compound  system  method  remark  relative energy with respect to the wurtzite film [meV per formula unit]
Be-substituted ZnO in the layered hexagonal phase, kept flat, with Be at 8.33% cation-site occupancy  film constrained in plane to the (0001) net of the wurtzite phase, equibiaxial strain +1%, alloy modeled by one Zn44Be4O48 SQS  LDA  not checked against measurements  219.7
layered hexagonal phase of AlN containing magnesium at 16.7% and silicon at 16.7% of the cation sites, constrained to stay flat  film constrained in plane to the (0001) net of the wurtzite phase, equibiaxial strain +1%, alloy modeled by one Al32Mg8Si8N48 SQS  LDA  not checked against measurements  329.9
planar-constrained hexagonal h-AlN doped with Si on 6.25% of cation sites and charge-balanced by 2.08% cation vacancies  film constrained in plane to the (0001) net of the wurtzite phase, equibiaxial strain +3%, alloy modeled by one Al44Si3N48 SQS  HSE06 on r2SCAN+rVV10 geometries  not checked against measurements  205.9
planar-constrained hexagonal h-Al0.75Sc0.25N doped with Hf on 6.25% of cation sites and charge-balanced by 2.08% cation vacancies  film constrained in plane to the (0001) net of the wurtzite phase, equibiaxial strain +1%, alloy modeled by one Al32Sc12Hf3N48 SQS  LDA  not checked against measurements  101.7
Ca-substituted ZnO in the layered hexagonal phase, kept flat, with Ca at 25% cation-site occupancy  film constrained in plane to the (0001) net of the wurtzite phase, equibiaxial strain +3%, alloy modeled by one Zn36Ca12O48 SQS  PBEsol  not checked against measurements  72.1
layered hexagonal phase of AlN containing zinc at 8.33% and zirconium at 8.33% of the cation sites, constrained to stay flat  film constrained in plane to the (0001) net of the wurtzite phase, equibiaxial strain +1%, alloy modeled by one Al40Zn4Zr4N48 SQS  r2SCAN  not checked against measurements  297.0
layered hexagonal phase of GaN containing magnesium at 8.33% and zirconium at 8.33% of the cation sites, constrained to stay flat  film constrained in plane to the (0001) net of the wurtzite phase, equibiaxial strain -2%, alloy modeled by one Ga40Mg4Zr4N48 SQS  r2SCAN+rVV10  not checked against measurements  543.4
layered hexagonal phase of GaN containing zinc at 8.33% and hafnium at 8.33% of the cation sites, constrained to stay flat  film constrained in plane to the (0001) net of the wurtzite phase, equibiaxial strain +2%, alloy modeled by one Ga40Zn4Hf4N48 SQS  HSE06 on r2SCAN+rVV10 geometries  not checked against measurements  368.2
layered hexagonal phase of AlN containing calcium at 8.33% and zirconium at 8.33% of the cation sites, constrained to stay flat  film constrained in plane to the (0001) net of the wurtzite phase, equibiaxial strain +2%, alloy modeled by one Al40Ca4Zr4N48 SQS  r2SCAN+rVV10  not checked against measurements  237.2
Y-substituted AlN in the layered hexagonal phase, kept flat, with Y at 8.33% cation-site occupancy  film constrained in plane to the (0001) net of the wurtzite phase, equibiaxial strain -3%, alloy modeled by one Al44Y4N48 SQS  r2SCAN+rVV10  not checked against measurements  624.1
layered hexagonal (held flat) GaN with Ca on 8.33% of the cation sites and Ti on 8.33% of the cation sites  clamped to the wurtzite phase's (0001) plane at -2% biaxial strain, one quasi-random Ga40Ca4Ti4N48 cell  r2SCAN+rVV10  not checked against measurements  568.6
Ca-substituted ZnO in the layered hexagonal phase, kept flat, with Ca at 8.33% cation-site occupancy  film constrained in plane to the (0001) net of the wurtzite phase, equibiaxial strain +3%, alloy modeled by one Zn44Ca4O48 SQS  HSE06 on r2SCAN+rVV10 geometries  not checked against measurements  128.6
layered hexagonal phase of AlN containing calcium at 16.7% and hafnium at 16.7% of the cation sites, constrained to stay flat  film constrained in plane to the (0001) net of the wurtzite phase, equibiaxial strain +2%, alloy modeled by one Al32Ca8Hf8N48 SQS  r2SCAN+rVV10  not checked against measurements  198.3
layered hexagonal phase of AlN containing magnesium at 8.33% and hafnium at 8.33% of the cation sites, constrained to stay flat  film constrained in plane to the (0001) net of the wurtzite phase, equibiaxial strain +3%, alloy modeled by one Al40Mg4Hf4N48 SQS  r2SCAN+rVV10  not checked against measurements  132.4
layered hexagonal phase of AlN containing zinc at 8.33% and hafnium at 8.33% of the cation sites, constrained to stay flat  film constrained in plane to the (0001) net of the wurtzite phase, equibiaxial strain -3%, alloy modeled by one Al40Zn4Hf4N48 SQS  PBEsol  not checked against measurements  552.9
layered hexagonal phase of AlN containing calcium at 8.33% and hafnium at 8.33% of the cation sites, constrained to stay flat  film constrained in plane to the (0001) net of the wurtzite phase, equibiaxial strain +1%, alloy modeled by one Al40Ca4Hf4N48 SQS  HSE06 on r2SCAN+rVV10 geometries  not checked against measurements  297.4
layered hexagonal phase of AlN containing magnesium at 16.7% and hafnium at 16.7% of the cation sites, constrained to stay flat  film constrained in plane to the (0001) net of the wurtzite phase, equibiaxial strain +1%, alloy modeled by one Al32Mg8Hf8N48 SQS  r2SCAN+rVV10  not checked against measurements  191.1
layered-hexagonal AlN (constrained flat) with O at a 6.25% anion-site fraction and cation vacancies at a 2.08% cation-site fraction for charge balance  clamped to the wurtzite phase's (0001) plane at +1% biaxial strain, Al47N45O3 cell  r2SCAN  not checked against measurements  336.7